Calculated properties

[r²SCAN] amorphous InGaO_x (In/Ga = 3/1), In atom (neighbours O at 2.07, 2.11, 2.22 and 2.32 Å; H at 1.97 Å; nearest metal In at 3.33 Å; 1.97 Å from the defect) at an O vacancy holding one H (charge -1; as H on metal; the missing O was bonded to 4 In; nearest metals In at 2.0 Å, In at 2.3 Å, In at 2.3 Å, In at 2.3 Å and In at 3.6 Å) (remark: such values missed their lab check, which had only other elements; a learned potential made the glass; it may ionize in a larger cell; metals trap two of the electrons, and in HSE06 such forms are almost never as stable as charge +1): ¹¹⁵In quadrupole coupling C_Q (eQV_zz/h) = 235 MHz, asymmetry ηQ of the quadrupole coupling tensor = 0.82